Calculated properties

Q: What does HSE06 ΔSCF on r2SCAN+rVV10 geometries give for an O atom (bonded to H and C; donating an H bond to F) of intact adsorbed acetic acid on HfO₂ (amorphous, 6.7 surface F per nm²) (surface concentration Γ = 0.84 nm⁻²) (remark: its lab check passed, but had no case like this; one small patch, and a learned potential made the glass; the surface is metastable, as it has a lower form; at best metastable, as a reacted form is lower; a bond of the surface opens)?
A: The BE(O 1s) relative to E_vac of the surface prior to adsorption (single-line experimental calibration) is 540.17 eV and the binding energy offset of the oxygen 1s photoemission peak from the substrate's own peak is 4.55 eV.

Task: estimate the HSE06 ΔSCF on r2SCAN+rVV10 geometries result for a surface O atom (bonded to H and Si, and to Y of the adsorbate; donating an H bond to O; level with the adsorbate-free surface's top heavy atom) beside the adsorbed product of the step O-Y(MeCp)2* + O3 → O-Y(MeCp)(MeCpO3)* (earlier: Y(MeCp)3 binds at O-H and loses MeCp as MeCpH) on α-cristobalite SiO2(101) with 4.9 single silanols per nm² (coverage 0.61 per nm²) (remark: its lab check passed, but had no case like this; the product may have lower forms).
Answer: BE(O 1s) relative to E_vac of the surface prior to adsorption (single-line experimental calibration) 539.09 eV and binding energy offset of the oxygen 1s photoemission peak from the substrate's own peak 1.14 eV